Simulation summary

formula	symmetry	system	method	remark	result
monoclinic zirconium oxide	-	Ge_Zr–Ga_Zr complex, charge 0, spin 1/2, about C1 symmetry, nucleus: Zr with 7 O at 2.04 to 2.37 Å, 4.83 Å from the atom with the most spin	HSE06	a lower, rearranged state exists	quadrupole coupling eQVzz/h of ⁹¹Zr -34.1 MHz; field-gradient asymmetry η 0.44; net spin on the atom (in its Voronoi cell) 0.000 electrons
SiO2/4H-SiC(1-100) interface with one nearby Si atom replaced by C	-	1.3 Å from interface 1 in a-SiO2, coordinated by 4 O	TASK	one site in one model; shallow levels aren't counted	stable charge across the gap of 4H-SiC 0.00 e
C dangling bond (backed by three C) near the SiO2/diamond(111) interface	-	0.7 Å into the diamond from interface 1, total charge 0, reaction: C• + H2 → C-H + H	HISS	one path at one site in one model; not checked against measurements	forward barrier 0.61 eV; reverse barrier 0.66 eV; reaction energy (final less initial state) -0.05 eV
hexagonal ruthenium metal	P63/mmc, #194	pair of carbon and oxygen interstitials, supercell of 96 sites, d(C–O) = 2.19 Å, 3 host neighbors in common, CN(C–Ru) = 6, CN(O–Ru) = 4	r2SCAN	not checked against measurements; may not be converged with the cell's size	binding energy (positive if they attract) -1.503 eV
CoSi2	Fm-3m	randomly placed F atoms on Co sites, 12.1 per 100 lattice sites, or 36% of the Co sites	r2SCAN on PBEsol geometries	the lattice partly rebuilt itself on relaxing; a cell changed shape, which a film might not allow	density of states at the Fermi level 0.21 states/(eV atom)
an Al vacancy near the interface of pseudomorphic Al0.25Ga0.75N on GaN(0001)	-	6.1 Å into the Al0.25Ga0.75N from interface 2, the N face, (000-1), of GaN against Al0.25Ga0.75N, at a site bonded to 4 N	r2SCAN	one site in one model; one charge is only metastable; a broken-symmetry spin state; the same calculation in HSE06 missed its lab check	transition level above valence band of GaN (+1/0) -0.03 eV
a-GaZnO (Ga:Zn = 2:1)	-	Ga atom (neighbours O at 1.87, 1.91, 1.93, 1.93 and 2.07 Å; nearest metal Ga at 2.99 Å; 5.38 Å from the defect) at an O vacancy holding one H (charge 0; as H on metal; the missing O was bonded to 2 Ga and 1 Zn; nearest metals Zn at 1.7 Å, Ga at 1.8 Å, Ga at 2.2 Å, Zn at 3.8 Å and Zn at 3.8 Å)	LAK on r2SCAN geometries	not checked against measurements; a learned potential made the glass; the structure isn't a minimum in HSE06; it may ionize in a larger cell; the isotropic part lacks core polarization; this form is never the stable one in HSE06	isotropic ⁶⁹Ga hyperfine coupling 121 MHz; principal ⁶⁹Ga hyperfine value (smallest in size) 119 MHz; principal ⁶⁹Ga hyperfine value (middle in size) 119 MHz; principal ⁶⁹Ga hyperfine value (largest in size) 126 MHz
amorphous 10:1:1 indium-gallium-zinc oxide	-	O atom (of a hydroxyl; neighbours In at 2.14 Å (which has 6 O), In at 2.25 Å (6 O), In at 2.30 Å (6 O); H at 0.989 Å; 0.99 Å from the defect) at interstitial H (charge +1; as a hydroxyl; nearest metals In at 2.4 Å, In at 2.6 Å, In at 2.7 Å, In at 2.8 Å and In at 3.1 Å)	r2SCAN	not checked against measurements; a learned potential made the glass; without the cell's charged background, about 0.2 eV higher per unit of positive charge; with the core hole its sign may differ	initial-state O 1s binding-energy shift (relative to its element's mean in the defect-free film) 1.18 eV; initial-state O 1s binding-energy shift (relative to the same atom without the defect) 1.21 eV
a-InZnO (In:Zn = 1:2)	-	Zn atom (bonded to 4 O; to 3 O without the defect; 3.42 Å from the defect) at an O vacancy holding one H (charge +1; as H on metal; the missing O was bonded to 1 In and 3 Zn; nearest metals Zn at 1.9 Å, Zn at 2.0 Å, In at 2.3 Å, Zn at 2.6 Å and Zn at 3.4 Å)	LAK on r2SCAN geometries	such values missed their lab check; a learned potential made the glass	quadrupole coupling C_Q of ⁶⁷Zn 26.1 MHz
m-HfO2 (space group P21/c) with substitutional Y at 3.12% of cation sites and H at 1.56% of anion sites	-	stress-free, Hf31YO63H SQS supercell, one configuration	LDA	not checked against measurements	mean optical permittivity 4.96
hexagonal tantalum disilicide	P6222, #180	S diffusing interstitially, at the energy minimum S displaces one Si atom and sits on its lattice site	r2SCAN	not checked against measurements; reaching this path from the most stable site may cost more	migration barrier for diffusion in three dimensions (without zero-point energy) 0.81 eV; migration barrier for diffusion in three dimensions (with zero-point energy) 0.81 eV
HfZrO4	Pc	Al on Zr's site next to C on O's site, polar orthorhombic phase, Hf and Zr in alternate (001) planes, charge +3, at a 3-fold site of O, C1 symmetry, local vibrational mode: the highest of 3	RPBE at r2SCAN's lattice	its lab check passed, but had no case like this	harmonic wavenumber 1334 cm-1